Q: What does r2SCAN give for orthorhombic HfK2H2F4 [No. 38] (remark: doubtful: the cell and its end members may not have kept one structure)?
A: The ΔH_mix relative to K2HfH6 (P-62m) and K2HfF6 (P-62m) is 8.446 meV/atom.

Q: What does rSCAN give for orthorhombic HfK2HF5 [No. 38] (remark: doubtful: it includes the strain energy of another functional's geometry)?
A: The ΔH_mix relative to K2HfH6 (P-62m) and K2HfF6 (P-62m) is 8.602 meV/atom.